DFT results

* Se2 Sn1, Bi_Sn in a sheet, 8.33% Bi: GGA-PBE (remark: doubtful: the moment doesn't fit the electron count, so bands are partly filled on this k-mesh) total magnetization of the cell 0.500 μ_B, largest local spin magnetic moment μ_spin 0.039 μ_B
* ordered Al₀.₇₅In₀.₂₅N [P4̄3m], Cd_In, 1 in 4: GGA-PBE total magnetization of the cell 0.999 μ_B, largest local spin magnetic moment μ_spin 0.112 μ_B
* MgZnO2 [Cm], Cu substituting for Zn (site 2 of 3), 1 in 9: GGA-PBEsol total magnetization of the cell 1 μ_B, largest local spin magnetic moment μ_spin 0.574 μ_B
* In2 P2 Sr1 [P6₃/mmc], In_Sr×, 30-atom cell: LDA (remark: doubtful) total magnetization of the cell 0.000 μ_B, largest local spin magnetic moment μ_spin 0.000 μ_B
* Al1 Cl6 Sc1 [R3̄], Hg_Al, 1 in 4: GGA-PBEsol total magnetization of the cell 0.909 μ_B, largest local spin magnetic moment μ_spin 0.066 μ_B
* ordered In₀.₅Al₀.₅B₂N₃ [Cm], Si_B (site 2 of 4), 1 in 12: GGA-PBEsol (remark: doubtful) total magnetization of the cell 0.994 μ_B
* S1 Se1 Si1, Bi_Se in a sheet, 1 in 12: HSE06 (remark: doubtful) total magnetization of the cell 1 μ_B
* TaNbO5 [Pmm2], Hf substituting for Ta (5-fold site), 1 in 4: SCAN (remark: doubtful: the moment doesn't fit the electron count, so bands are partly filled on this k-mesh) total magnetization of the cell 0.854 μ_B, largest local spin magnetic moment μ_spin 0.077 μ_B
* B1 Be2 F2 K1 O3 [R32], V_F×, 36-atom cell: GGA-PBEsol total magnetization of the cell 1 μ_B, largest local spin magnetic moment μ_spin 0.153 μ_B
* ilmenite-type NiTiO₃, Ga_Ni, 1 in 8: AM05 total magnetization of the cell 13 μ_B, largest local spin magnetic moment μ_spin 1.427 μ_B
* ordered Ba₀.₅Sr₀.₅HfO₃ [Imm2], F_O (site 2 of 3), 16.7% F: mBJ (remark: doubtful) total magnetization of the cell 0.219 μ_B, largest local spin magnetic moment μ_spin 0.087 μ_B
* FeSi-type RuSi [P2₁3], Si_Ru×, 32-atom cell: GGA-PBEsol (remark: doubtful) total magnetization of the cell 0.395 μ_B, largest local spin magnetic moment μ_spin 0.038 μ_B
* ordered ZnSn₀.₅Ge₀.₅O₃ [R3], Li_Zn (3-fold site), 12.5% Li: GGA-PBE total magnetization of the cell 1 μ_B, largest local spin magnetic moment μ_spin 0.052 μ_B
* Cr1 Na1 Se2 [R3̄m], V_Na×, 28-atom cell: GGA-PBEsol total magnetization of the cell 20 μ_B, largest local spin magnetic moment μ_spin 2.785 μ_B
* pyrochlore Y₂Zr₂O₇, V_Y×, 44-atom cell: r²SCAN total magnetization of the cell 3 μ_B, largest local spin magnetic moment μ_spin 0.211 μ_B
* Ga2 In1 P3 [P3m1], Si_Ga (site 1 of 2), 1 in 8: GGA-PBEsol (remark: doubtful) total magnetization of the cell 0.220 μ_B, largest local spin magnetic moment μ_spin 0.022 μ_B